First-principles data

When the (010) surface of BaMn3O6 in C2/m is calculated with DFT-r2SCAN, the work function is 4.21 eV. We ran DFT-r2SCAN on the (0001) surface of Th2C in R-3m and found that its work function is 3.47 eV. We ran DFT-PBEsol on the (01-12) surface of Cu5Ge in R32 and found that its work function is 4.50 eV. When the (01-15) surface of AgHf4N3 in R-3m is calculated with DFT-r2SCAN, the work function is 3.24 eV. When the (100) surface of MgSn in P4/mmm is calculated with DFT-r2SCAN, the work function is 3.90 eV. We ran DFT-r2SCAN on the (001) surface of Ni2B in Pnma (nonmagnetic calculation) and found that its work function is 4.88 eV. Experimentally, Ni (Fm-3m) has a work function of 5.01 eV (outgassed surface, photoelectric threshold). We ran DFT-r2SCAN on the (0001) surface of hcp Ni in P63/mmc and found that its work function is 4.93 eV. When the (11-24) surface of ScBC in P63/mmc is calculated with DFT-r2SCAN, the work function is 3.15 eV. When the (010) surface of FeCo6Al5 in Cmmm is calculated with DFT-r2SCAN, the work function is 4.80 eV. When the (131) surface of Y3CBi in Cmcm is calculated with DFT-r2SCAN, the work function is 3.06 eV. We ran DFT-r2SCAN on the (10-11) surface of TiMoN2 in P63/mmc and found that its work function is 3.88 eV. We ran DFT-r2SCAN on the (110) surface of WMo2O6 in P42/mnm and found that its work function is 4.93 eV. When the (100) surface of La5Hg2 in C2/c is calculated with DFT-r2SCAN, the work function is 2.84 eV. When the (015) surface of NbPt2 in Immm is calculated with DFT-PBEsol, the work function is 4.98 eV. We ran DFT-r2SCAN on the (021) surface of Pd5B in P21/c and found that its work function is 4.57 eV. When the (100) surface of Mn4Fe2Ga3 in C2/m is calculated with DFT-r2SCAN, the work function is 4.23 eV. When the (01-15) surface of Sc3MgRh4 in R-3m is calculated with DFT-r2SCAN, the work function is 3.62 eV. When the (11-1) surface of Ho6BeS5 in C2/m is calculated with DFT-r2SCAN, the work function is 2.26 eV. We ran DFT-r2SCAN on the (102) surface of AgCu2AsTe4 in I-42m and found that its work function is 5.24 eV. When the (001) surface of Ba2IrO4 in I4/mmm is calculated with DFT-r2SCAN, the work function is 1.92 eV. When the (40-3) surface of La2BC in C2/m is calculated with DFT-r2SCAN, the work function is 2.71 eV. When the (112) surface of YCuSb2 in P4/nmm is calculated with DFT-r2SCAN, the work function is 4.39 eV. When the (321) surface of Fe4Ge in I4/m is calculated with DFT-r2SCAN, the work function is 4.15 eV. When the (210) surface of TaMn3 in Fm-3m is calculated with DFT-r2SCAN, the work function is 3.94 eV.